Calculated properties

1. La2YIn3Se4S2 [P-1, triclinic]: HSE06 average distance from Se to its 6 nearest neighbors 3.135 Å
2. ordered Zr2Se0.25S0.75 [Imm2, orthorhombic]: r2SCAN average distance from Se to its 6 nearest neighbors 2.730 Å
3. Ti5Se3S [Cm, monoclinic]: r2SCAN average distance from Se to its 6 nearest neighbors 2.618 Å, average distance from S to its 6 nearest neighbors 2.502 Å
4. La8P4Se3 [C2/m]: r2SCAN average distance from Se to its 6 nearest neighbors 3.053 Å
5. SrPb2Te2Se [Immm, orthorhombic]: PBEsol average distance from Se to its 6 nearest neighbors 3.125 Å
6. SrMg5Se2S4 [C2, monoclinic]: HSE06 average distance from Se to its 6 nearest neighbors 2.764 Å, average distance from S to its 6 nearest neighbors 2.701 Å
7. Sc6As4SeS [C2]: r2SCAN average distance from Se to its 6 nearest neighbors 2.771 Å, average distance from S to its 6 nearest neighbors 2.705 Å
8. Cd5STe2Se2 [C2/m, monoclinic]: r2SCAN average distance from Se to its 6 nearest neighbors 2.891 Å, average distance from Te to its 6 nearest neighbors 2.994 Å